{"compound": "amorphous 3:1:1 indium-gallium-zinc oxide", "system": "O atom (bonded to 2 In and 1 Ga at 1.79 to 2.08 Å), non-defective cell, melt-quench realization 8", "method": "LAK on r2SCAN geometries", "remark": "such values missed their lab check; a learned potential made the glass", "oxygen-17 quadrupolar coupling C_Q [MHz]": 4.46}
{"compound": "a-In-Ga-O (cation ratio In:Ga = 1:5)", "system": "O atom (bonded to 3 Ga; to 1 In and 2 Ga without the defect; 2.00 Å from the defect) at an O vacancy with one H 3.0 Å away (charge -1; as H on metal; the missing O was bonded to 3 Ga; the metals nearest to the vacant site are Ga at 1.4 Å, Ga at 1.7 Å, Ga at 2.2 Å, Ga at 3.5 Å and Ga at 3.5 Å)", "method": "DFT-r2SCAN", "remark": "such values missed their lab check; a learned potential made the glass; metals trap two of the electrons, and in HSE06 such forms are almost never as stable as charge +1; includes a lasting rearrangement of the glass; the sign means little, as η is near 1", "oxygen-17 quadrupolar coupling C_Q [MHz]": 4.30, "η (EFG)": 0.95}
{"compound": "a-Ga-Zn-O (cation ratio Ga:Zn = 1:1)", "system": "O atom (bonded to 2 Ga and 2 Zn; to 2 Ga and 1 Zn without the defect; 2.44 Å from the defect) at an O vacancy holding two H (charge +2; as one H on metal and a hydroxyl; the missing O was bonded to 2 Ga and 1 Zn; nearest metals Ga at 1.7 Å, Ga at 1.9 Å, Zn at 2.3 Å, Zn at 2.7 Å and Ga at 3.4 Å)", "method": "DFT-r2SCAN", "remark": "such values missed their lab check; a learned potential made the glass", "oxygen-17 quadrupolar coupling C_Q [MHz]": -2.49, "η (EFG)": 0.84}
{"compound": "a-In-Ga-O (cation ratio In:Ga = 2:1)", "system": "O atom (bonded to 2 In and 2 Ga; 3.75 Å from the defect) at interstitial H (charge +1; as a hydroxyl; nearest metals In at 2.5 Å, In at 2.7 Å, Ga at 2.7 Å, In at 2.7 Å and In at 2.9 Å)", "method": "HSE06 on r2SCAN geometries", "remark": "such values missed their lab check; a learned potential made the glass", "oxygen-17 quadrupolar coupling C_Q [MHz]": 1.52}
{"compound": "a-Ga-Zn-O (cation ratio Ga:Zn = 1:5)", "system": "O atom (bonded to 2 Ga and 1 Zn; 2.78 Å from the defect) at an O vacancy holding one H (charge +1; as H on metal; the missing O was bonded to 1 Ga and 3 Zn; nearest metals Ga at 1.8 Å, Zn at 2.1 Å, Zn at 2.6 Å, Zn at 2.8 Å and Ga at 3.2 Å)", "method": "HSE06 on r2SCAN geometries", "remark": "such values missed their lab check; a learned potential made the glass", "oxygen-17 quadrupolar coupling C_Q [MHz]": 5.77}
{"compound": "a-In-Ga-O (cation ratio In:Ga = 1:2)", "system": "O atom (bonded to 2 In and 2 Ga; 2.44 Å from the defect) at an O vacancy (charge 0; the missing O was bonded to 1 In and 2 Ga; nearest metals Ga at 1.5 Å, In at 1.5 Å, Ga at 2.5 Å, Ga at 3.3 Å and In at 3.4 Å)", "method": "LAK on r2SCAN geometries", "remark": "such values missed their lab check; a learned potential made the glass", "oxygen-17 quadrupolar coupling C_Q [MHz]": 2.82}
{"compound": "a-Ga-Zn-O (cation ratio Ga:Zn = 2:1)", "system": "O atom (bonded to 2 Ga and 1 Zn; 2.73 Å from the defect) at interstitial H (charge +1; as a hydroxyl; nearest metals Ga at 2.4 Å, Zn at 2.5 Å, Zn at 2.6 Å, Ga at 2.8 Å and Ga at 3.1 Å)", "method": "LAK on r2SCAN geometries", "remark": "such values missed their lab check; a learned potential made the glass", "oxygen-17 quadrupolar coupling C_Q [MHz]": 4.35}
{"compound": "amorphous 4:1:1 indium-gallium-zinc oxide", "system": "O atom (bonded to 3 In at 2.12 to 2.20 Å), non-defective cell, melt-quench realization 5", "method": "LAK on r2SCAN geometries", "remark": "such values missed their lab check; a learned potential made the glass", "oxygen-17 quadrupolar coupling C_Q [MHz]": 2.91}